Calculated properties

compound; symmetry; functional; result
KBaAsO4; Pnma; DFT-r2SCAN; "volumetric mass density 4.43 g/cm3; energy above the convex hull of competing phases -21 meV per atom; cohesive energy 4.75 eV atom⁻¹"
Y3NiSi3; Imm2; DFT-r2SCAN; "volumetric mass density 4.77 g/cm3; energy above the convex hull of competing phases 52 meV per atom; cohesive energy 5.28 eV atom⁻¹; electronic density of states at the Fermi level N(EF) 0.53 per eV per atom"
Ti2ZnN; Cmcm; r2SCAN+rVV10; "volumetric mass density 5.82 g/cm3; energy above the convex hull of competing phases -7 meV per atom; cohesive energy 5.29 eV atom⁻¹; electronic density of states at the Fermi level N(EF) 0.52 per eV per atom"
CuCrAs2S6; P-31c; r2SCAN+rVV10; "volumetric mass density 3.81 g/cm3; energy above the convex hull of competing phases 164 meV per atom; cohesive energy 3.52 eV atom⁻¹"
Ba2Ru3O10; C2/m; DFT-r2SCAN; "volumetric mass density 6.29 g/cm3; energy above the convex hull of competing phases 24 meV per atom; cohesive energy 5.13 eV atom⁻¹; electronic density of states at the Fermi level N(EF) 0.32 per eV per atom"
MnSb3; Im-3; DFT-r2SCAN; "volumetric mass density 6.82 g/cm3; cohesive energy 2.71 eV atom⁻¹"
BaTbAgTe3; Cmcm; r2SCANh; "volumetric mass density 6.64 g/cm3; energy above the convex hull of competing phases -30 meV per atom"
δ-Ni5Ga3; -; DFT-r2SCAN; "volumetric mass density 9.07 g/cm3; energy above the convex hull of competing phases -2 meV per atom; cohesive energy 4.31 eV atom⁻¹; electronic density of states at the Fermi level N(EF) 0.48 per eV per atom"
Ca7PbCu16S16; P-3m1; r2SCANh; "volumetric mass density 4.82 g/cm3; energy above the convex hull of competing phases 9 meV per atom"
Li6Ni9CoO20; C2/m; DFT-r2SCAN; "volumetric mass density 4.74 g/cm3; energy above the convex hull of competing phases 61 meV per atom; cohesive energy 4.49 eV atom⁻¹; electronic density of states at the Fermi level N(EF) 0.31 per eV per atom"
BaLa2Se4; I-42d; r2SCAN+rVV10; "volumetric mass density 6.11 g/cm3; energy above the convex hull of competing phases -11 meV per atom; cohesive energy 5.44 eV atom⁻¹"
Sc2BC2; I4/mmm; DFT-r2SCAN; "volumetric mass density 3.50 g/cm3; energy above the convex hull of competing phases -21 meV per atom; cohesive energy 6.60 eV atom⁻¹; electronic density of states at the Fermi level N(EF) 0.35 per eV per atom"